Within r2SCAN+SOC, substitutional Hf on the Y site in YRh₂GaSi (space group P4/nmm, tetragonal) (1 out of 8) is found to have a DOS within ~0.4 eV of E_F of 0.430 states/eV per atom.
Within PBEsol, substitutional Cu on the Pd site in CaPdAl₆ (space group P4/mmm, tetragonal) (1 out of 4) is found to have a DOS within ~0.4 eV of E_F of 0.280 states/eV per atom.
Substitutional Bi on the In site in Ti₅In₂N₃ (space group R-3m, rhombohedral) (1 out of 8) was studied in r2SCAN, where its DOS within ~0.4 eV of E_F equals 0.537 states/eV per atom.
Within PBEsol, Ba2CaReO6 (space group I4/m) is found to have a DOS within ~0.4 eV of E_F of 0.437 states/eV per atom.
Substitutional Ga on the Mo site in A15 Mo₃Pt (space group Pm-3n, cubic) (1 out of 24) was studied in rev-vdW-DF2, where its DOS within ~0.4 eV of E_F equals 0.965 states/eV per atom.
Substitutional C on the N site in LaN₂ (space group I4/mmm, tetragonal) (6.25% C doping) was studied in LAK, where its DOS within ~0.4 eV of E_F equals 0.547 states/eV per atom.
Within PBEsol, CuAl2-type Ta₂Ni is found to have a DOS within ~0.4 eV of E_F of 0.910 states/eV per atom.
Within PBEsol, Ru6Co6Cu3Ni (space group Fmm2) is found to have a DOS within ~0.4 eV of E_F of 1.283 states/eV per atom, a near-E_F spin polarization of -14.32 %, a maximum atom-resolved spin moment of 1.452 μ_B and an alloy formation enthalpy from the Pmm2 parent compounds Ru₃Co₃Cu₂ and Ru₃Co₃Ni₂ of 0.571 meV/atom.
Within PBEsol, substitutional Si on the C site (next to 2 Ta, 1 W and 3 Zr) in Zr₃Ta₂WC₆ (space group P1, triclinic) (1 out of 18) is found to have a DOS within ~0.4 eV of E_F of 0.310 states/eV per atom.
Neutral interstitial C in CeC₃O₆H₃ (space group R3m, rhombohedral) (cell size N_atoms = 26) was studied in r2SCAN, where its DOS within ~0.4 eV of E_F equals 0.147 states/eV per atom, its near-E_F spin polarization equals 98.55 %, its total magnetic moment per cell equals 2 μ_B and its maximum atom-resolved spin moment equals 0.582 μ_B.
Substitutional B on the C site (site 1 of 4) in Si₈C₇Ge (space group Amm2, orthorhombic) (1 out of 14) was studied in PBEsol, where its DOS within ~0.4 eV of E_F equals 0.128 states/eV per atom.
Within HSE12s, substitutional Ni on the Co site in CoPdCuSn (space group P3m1, trigonal) (1 out of 9) is found to have a DOS within ~0.4 eV of E_F of 0.357 states/eV per atom.
A neutral V-on-Al antisite (site 2 of 2) in V12Al3Ge (space group Pmmm) (32-atom cell) was studied in rMS-RPBEl, where its DOS within ~0.4 eV of E_F equals 1.236 states/eV per atom.
Within AM05+SOC, substitutional Bi on the Se site in USiSe (space group I4/mmm, tetragonal) (10% Bi doping) is found to have a DOS within ~0.4 eV of E_F of 1.493 states/eV per atom, a total magnetic moment per cell of 10.24 μ_B, a maximum atom-resolved spin moment of 1.097 μ_B and a largest single-atom μ_orb (magnitude) of 1.572 μ_B.
Within PBEsol, Fe₃CoPtNi₃ (space group Pmm2, orthorhombic) is found to have a DOS within ~0.4 eV of E_F of 0.947 states/eV per atom, a near-E_F spin polarization of -38.60 % and a maximum atom-resolved spin moment of 2.770 μ_B.
Within HSE06, substitutional Zn on the Ge site (next to 2 Ge and 8 Hf) in Hf₄MoGe₃ (space group C2/c, monoclinic) (1 out of 12) is found to have a DOS within ~0.4 eV of E_F of 0.434 states/eV per atom.
A neutral Ga-on-Ba antisite defect in BaAu₃Ga₂ (space group P6/mmm, hexagonal) (cell size N_atoms = 36) was studied in HSE06, where its DOS within ~0.4 eV of E_F equals 0.354 states/eV per atom.
TiTa₂Ru₅Al₂ (space group P4/mmm, tetragonal) was studied in HSE06, where its DOS within ~0.4 eV of E_F equals 0.197 states/eV per atom, its G_VRH equals 141.3 GPa, its VRH Young's modulus equals 355.6 GPa, its elastic constant C11 equals 476.0 GPa, its elastic constant C12 equals 131.6 GPa and its elastic constant C13 equals 129.1 GPa.
Within PBEsol, substitutional Li on the Mg site in MgSc₂Au₄Al (space group R-3m, rhombohedral) (1 out of 4) is found to have a DOS within ~0.4 eV of E_F of 0.455 states/eV per atom.
A neutral Cu-on-Ni antisite defect in Ni₂Cu₁₃ (space group P-1, triclinic) (cell size N_atoms = 30) was studied in HSE06, where its DOS within ~0.4 eV of E_F equals 0.246 states/eV per atom.
Ba₃Sr₂Ca (space group Cmmm, orthorhombic) was studied in r2SCAN+D3(BJ), where its DOS within ~0.4 eV of E_F equals 1.441 states/eV per atom.
In7Sn5 (space group Pmm2) was studied in HSE06, where its DOS within ~0.4 eV of E_F equals 0.421 states/eV per atom.
Within PBEsol, substitutional Ge on the Al site in NbRu₂Al (space group Fm-3m, cubic) (1 out of 8) is found to have a DOS within ~0.4 eV of E_F of 0.260 states/eV per atom.
PdAsO₄ (space group I4₁md, tetragonal) was studied in HSE12, where its DOS within ~0.4 eV of E_F equals 0.179 states/eV per atom.